Formula & System & Theory & Remark & Energy to split into supported clusters of 2 and 2 atoms [eV] \\
\hline
Rh4 adsorbed on clean wurtzite ZnO(10-10) & lowest form found, unreacted with the surface & r²SCAN+rVV10 & this method missed its lab check; rests on an intact structure that is metastable against reacting with the surface; its magnetic state differs between methods & 1.82 \\
a 4-atom W cluster on bare β-Si3N4(0001) & lowest form found, unreacted with the surface & r²SCAN+rVV10 & this method missed its lab check; rests on an intact structure that is metastable against reacting with the surface; the surface is metastable, as it has a lower form & -0.33 \\
4-atom tantalum nucleus on the surface of monolayer WS₂ & lowest form found, unreacted with the surface & rev-vdW-DF2 & the same calculation in r2SCAN+rVV10 missed its lab check; a much lower form may have been missed; rests on an intact structure that is metastable against reacting with the surface & 6.08 \\
a 4-atom Pd cluster on bare β-Mo2N(001) & lowest form found, unreacted with the surface & DFT-PBEsol & the same calculation in r2SCAN+rVV10 missed its lab check; rests on an intact structure that is metastable against reacting with the surface & 1.58 \\
Ru 4-mer on Si(111) with a complete CH₃ termination of one CH₃ on every top Si atom & lowest form found, unreacted with the surface & rev-vdW-DF2 & the same calculation in r2SCAN+rVV10 missed its lab check; a much lower form may have been missed; rests on an intact structure that is metastable against reacting with the surface & 5.22 \\
Co_4/θ-TaN(0001) with 1 ML NH occupying the next N sites & lowest form found, unreacted with the surface & DFT-PBEsol & the same calculation in r2SCAN+rVV10 missed its lab check; rests on an intact structure that is metastable against reacting with the surface; an idealized termination & 3.26 \\
4-atom Cu cluster on bare bixbyite In2O3(111) & lowest form found, unreacted with the surface & rev-vdW-DF2 & the same calculation in r2SCAN+rVV10 missed its lab check; rests on an intact structure that is metastable against reacting with the surface & 1.44 \\
4-atom Mo cluster on the bare RuO₂(110) surface & lowest form found, unreacted with the surface & r²SCAN+rVV10 & this method missed its lab check; a much lower form may have been missed; rests on an intact structure that is metastable against reacting with the surface; the slab's magnetism may be an artefact; the flat form isn't level & 0.11 \\